Simulation summary

bare copper(111), reaction C5H9O2* + H2O → tBuCOOH + OH* at a full inhibitor layer of pivalic acid (bound by tBuCOOH → C5H9O2* + ½ H2; 3.4 per nm²), surface cell area 1.48 nm², p = 10 Pa
functional: transition-state theory on r2SCAN+rVV10
remark: this method missed its lab check on layers' densities and losses; a higher saddle may lie on the way
log10 of the net turnover frequency in s⁻¹ at 150 °C, neglecting competing reactions: -2.0
log10 of the net turnover frequency in s⁻¹ at 250 °C, neglecting competing reactions: 0.4
log10 of the net turnover frequency in s⁻¹ at 350 °C, neglecting competing reactions: 1.3
log10 of the net turnover frequency in s⁻¹ at 450 °C, neglecting competing reactions: 2.0

bare ruthenium(0001), reaction Hf(NEtMe)4 → Hf(NEtMe)3* + NEtMe* (Hf(NEtMe)4 = tetrakis(ethylmethylamido)hafnium) at a full inhibitor layer of acetic acid (bound by AcOH → C2H3O2* + ½ H2; 7.6 per nm²), less one molecule per cell,, surface cell area 1.57 nm², p = 10 Pa
functional: transition-state theory on rev-vdW-DF2//r2SCAN+rVV10
remark: not checked against measurements; from a constrained structure, not a true saddle; the final products' energy is unknown; with estimated vibrations
log10 of the net turnover frequency in s⁻¹ at 150 °C, neglecting competing reactions: -47.2
log10 of the net turnover frequency in s⁻¹ at 250 °C, neglecting competing reactions: -39.6
log10 of the net turnover frequency in s⁻¹ at 350 °C, neglecting competing reactions: -34.3

amorphous SiO₂ with 4.1×10¹⁴ OH/cm², reaction O-H* + Ru(dmpd)2 → O-Ru(dmpd)* + Hdmpd (Ru(dmpd)2 = bis(2,4-dimethylpentadienyl)ruthenium) at a full inhibitor layer of acetic acid (bound by AcOH + OH* → C2H3O2* + H2O; 3.4 per nm²), surface cell area 1.45 nm², p = 10 Pa
functional: transition-state theory on rev-vdW-DF2//r2SCAN+rVV10
remark: not checked against measurements; from a constrained structure, not a true saddle; one patch of a glass that a learned potential made; the slab has a lower form; with estimated vibrations
log10 of the net turnover frequency in s⁻¹ at 150 °C, neglecting competing reactions: -12.6
log10 of the net turnover frequency in s⁻¹ at 250 °C, neglecting competing reactions: -10.5
log10 of the net turnover frequency in s⁻¹ at 350 °C, neglecting competing reactions: -9.1

bare Mo(110), reaction [C5H13O2Si]* + Mo(CO)6 → [C5H13O2Si]Mo(CO)5* + CO at a full inhibitor layer of trimethoxy(propyl)silane (bound by Si(nPr)(OMe)3 → SiC5H13O2* + CH2O* + ½ H2; 2.0 per nm²), 1.54 nm² cell, gas at 10 Pa
functional: transition-state theory on r2SCAN+rVV10
remark: not checked against measurements; from a constrained structure, not a true saddle; the top may be a constrained point on the way into the layer; with estimated vibrations
log10 of the net turnover frequency in s⁻¹ at 150 °C, neglecting competing reactions: -4.5
log10 of the net turnover frequency in s⁻¹ at 250 °C, neglecting competing reactions: -4.2
log10 of the net turnover frequency in s⁻¹ at 350 °C, neglecting competing reactions: -4.8

a-Si₃N₄ surface bearing 4.3 NH₂ groups and 4.3 NH groups per nm², reaction [C2F3O2]* + Hf(NMe2)4 → NMe2* + [C2F3O2]Hf(NMe2)3 (Hf(NMe2)4 = tetrakis(dimethylamido)hafnium) at a full inhibitor layer of CF3COOH (bound by CF3COOH + NH2* → C2O2F3* + NH3; 3.4 per nm²), surface cell area 1.16 nm², p = 10 Pa
functional: transition-state theory on ωB97M-V//r2SCAN+rVV10
remark: not checked against measurements; an unconfirmed saddle; its edge-sharing tetrahedra may be unusually reactive; one patch of a glass that a learned potential made; the slab has a lower form; with estimated vibrations
log10 of the net turnover frequency in s⁻¹ at 150 °C, neglecting competing reactions: -28.2
log10 of the net turnover frequency in s⁻¹ at 250 °C, neglecting competing reactions: -23.9
log10 of the net turnover frequency in s⁻¹ at 350 °C, neglecting competing reactions: -21.0

bare W(110), reaction SiH3(NiPr2) → SiH3* + NiPr2* (SiH3(NiPr2) = (diisopropylamino)silane) at a full inhibitor layer of butanethiol (bound by BuSH → C4H9* + S* + ½ H2; 2.7 per nm²), 1.48 nm² cell, gas at 10 Pa
functional: transition-state theory on rev-vdW-DF2//r2SCAN+rVV10
remark: not checked against measurements; an unconfirmed saddle; the inhibitors move aside, over an unknown barrier; the product can fall back, so it assumes a further step that takes 1 s; with estimated vibrations
log10 of the net turnover frequency in s⁻¹ at 150 °C, neglecting competing reactions: -19.9
log10 of the net turnover frequency in s⁻¹ at 250 °C, neglecting competing reactions: -18.7
log10 of the net turnover frequency in s⁻¹ at 350 °C, neglecting competing reactions: -18.1

amorphous Ta₂O₅ with 4.7×10¹⁴ OH/cm², reaction O-H* + Ru(tmm)(CO)3 → O-Ru(CO)3(tmm·H)* (Ru(tmm)(CO)3 = tricarbonyl(trimethylenemethane)ruthenium) at a full inhibitor layer of (dimethylamino)trimethylsilane (bound by SiMe3(NMe2) + H* → SiC3H9* + C2H7N; 3.9 per nm²), surface cell area 1.27 nm², p = 10 Pa
functional: transition-state theory on rev-vdW-DF2//r2SCAN+rVV10
remark: not checked against measurements; a structure isn't fully relaxed; from a constrained structure, not a true saddle; one patch of a glass that a learned potential made; the final products' energy is unknown; the slab has a lower form; with estimated vibrations
log10 of the net turnover frequency in s⁻¹ at 150 °C, neglecting competing reactions: -69.9
log10 of the net turnover frequency in s⁻¹ at 250 °C, neglecting competing reactions: -56.6
log10 of the net turnover frequency in s⁻¹ at 350 °C, neglecting competing reactions: -47.7

amorphous Al₂O₃ with 7.2×10¹⁴ OH/cm², reaction acetone → acetone* (bound by its C and its O), surface cell area 1.11 nm², p = 10 Pa
functional: transition-state theory on HSE06-D3(BJ)//r2SCAN+rVV10
remark: r2SCAN+rVV10 missed its lab check on sticking probabilities; a lower path may exist; includes a surface proton's move; one patch of a glass that a learned potential made; the product can fall back, so it assumes a further step that takes 1 s; the slab has a lower form
log10 of the net turnover frequency in s⁻¹ at 150 °C, neglecting competing reactions: -7.2
log10 of the net turnover frequency in s⁻¹ at 250 °C, neglecting competing reactions: -8.8
log10 of the net turnover frequency in s⁻¹ at 350 °C, neglecting competing reactions: -9.9
log10 of the net turnover frequency in s⁻¹ at 450 °C, neglecting competing reactions: -10.6

amorphous HfO2 with 6.7 OH per nm², reaction O-[C6H11]* + HfCp(NMe2)3 → O-Hf(C5H5)(NMe2)2* + [C6H11]NMe2 (HfCp(NMe2)3 = (cyclopentadienyl)tris(dimethylamido)hafnium) at a full inhibitor layer of 3-hexyne (bound by hexyne + H* → C6H11*; 2.5 per nm²), 1.19 nm² cell, gas at 10 Pa
functional: transition-state theory on HSE06-D3(BJ)//r2SCAN+rVV10
remark: not checked against measurements; a higher saddle may lie on the way; an unconfirmed saddle; one patch of a glass that a learned potential made; the separated products may be too high; with estimated vibrations
log10 of the net turnover frequency in s⁻¹ at 150 °C, neglecting competing reactions: -29.0
log10 of the net turnover frequency in s⁻¹ at 250 °C, neglecting competing reactions: -24.8
log10 of the net turnover frequency in s⁻¹ at 350 °C, neglecting competing reactions: -22.0

native oxide of Co metal (wurtzite CoO(0001) model, 5.7 bridging OH groups per nm²), reaction O-H* + Hf(NMe2)4 → O-Hf(NMe2)3* + HNMe2 (Hf(NMe2)4 = tetrakis(dimethylamido)hafnium) at a full inhibitor layer of acetic acid (bound by AcOH + OH* → C2H3O2* + H2O; 5.7 per nm²), less one molecule per cell,, surface cell area 1.40 nm², p = 10 Pa
functional: transition-state theory on HSE06-D3(BJ)//r2SCAN+rVV10
remark: not checked against measurements; with estimated vibrations
log10 of the net turnover frequency in s⁻¹ at 150 °C, neglecting competing reactions: -17.4
log10 of the net turnover frequency in s⁻¹ at 250 °C, neglecting competing reactions: -15.5
log10 of the net turnover frequency in s⁻¹ at 350 °C, neglecting competing reactions: -14.1

bare TiN(100) surface, reaction SiH3(NSi2H6) → SiH3* + NSi2H6*, surface cell area 1.16 nm², p = 10 Pa
functional: transition-state theory on rev-vdW-DF2//r2SCAN+rVV10
remark: this method missed its lab check on sticking probabilities; from a constrained structure, not a true saddle; the product can fall back, so it assumes a further step that takes 1 s; the product isn't quite the equation's; with estimated vibrations
log10 of the net turnover frequency in s⁻¹ at 150 °C, neglecting competing reactions: 0.0
log10 of the net turnover frequency in s⁻¹ at 250 °C, neglecting competing reactions: -1.9
log10 of the net turnover frequency in s⁻¹ at 350 °C, neglecting competing reactions: -4.1
log10 of the net turnover frequency in s⁻¹ at 450 °C, neglecting competing reactions: -5.7

hydroxylated m-ZrO₂(1̄11) slab carrying 4.5 bridging OH per nm², reaction O-H* + Ru(EtCp)2 → O-Ru(EtCp)* + EtCpH (Ru(EtCp)2 = bis(ethylcyclopentadienyl)ruthenium) at a full inhibitor layer of butanethiol (bound by BuSH + OH* → C4H9S* + H2O; 3.0 per nm²), less one molecule per cell,, surface cell area 1.33 nm², p = 10 Pa
functional: transition-state theory on HSE06-D3(BJ)//r2SCAN+rVV10
remark: not checked against measurements; from a constrained structure, not a true saddle; other bonds change too; with estimated vibrations
log10 of the net turnover frequency in s⁻¹ at 150 °C, neglecting competing reactions: -21.0
log10 of the net turnover frequency in s⁻¹ at 250 °C, neglecting competing reactions: -17.0
log10 of the net turnover frequency in s⁻¹ at 350 °C, neglecting competing reactions: -14.6